CuPt4Ni4 in No. 139 | r²SCAN | colour CIELAB (L*): 85 | colour CIELAB (a*): 1 | colour CIELAB (b*): 5 | colour CIELAB (C*): 5
NaK3P2O7 in No. 20 | r2SCAN+SOC | valence spin splitting: 3 meV | conduction spin splitting: 0.00 meV
GaAg5Ba6 in No. 71 | r²SCAN | permittivity at 633 nm (ε1): 1.4 | permittivity at 633 nm (ε2): 5.8
BaRhZn3 in Imma | r²SCAN | resistivity times mean free path along worst axis: 30.6 ×10⁻¹⁶ Ω m²